First-principles data

Crystal & Symmetry & Theory & Calculated band gap [eV] \\
\hline
monoclinic PbK2GeI6 & Pc & DFT-HSE06 & 2.5 \\